DFT results

Crystal & System & Method & Remark & Result \\
\hline
bare W(100) surface & one impact of a neutral 8 eV He atom, normal impact, in-plane distance from the aim point 1.36 Å for outermost-layer W and 1.23 Å for W at depth 1.5 Å, sample at 0 K, depths referenced to the topmost host atom, negative outward & r²SCAN molecular dynamics & one trajectory, not a mean & projectile kinetic energy at 25.4 fs 1.04 eV; projectile kinetic energy at 31 fs 1.07 eV; projectile kinetic energy at 38.9 fs 5.13 eV; projectile kinetic energy at 46.7 fs 6.51 eV; projectile kinetic energy at 50.3 fs 6.74 eV; projectile kinetic energy at 57.5 fs 6.85 eV \\
bare Pt(111) surface & one impact of a neutral 6.8 eV Xe atom, impact at 30° to the surface normal on a slab at 0 K, incoming line at perpendicular distances of 1.75 and 1.50 Å from two uppermost Pt atoms, depth positive below the highest host atom and negative above & r²SCAN molecular dynamics & one trajectory, not a mean & projectile kinetic energy at 1.3 fs 6.86 eV; projectile kinetic energy at 24 fs 6.91 eV; projectile kinetic energy at 44.4 fs 6.93 eV; projectile kinetic energy at 64.9 fs 6.67 eV; projectile kinetic energy at 86.4 fs 5.01 eV; projectile kinetic energy at 96.3 fs 3.88 eV \\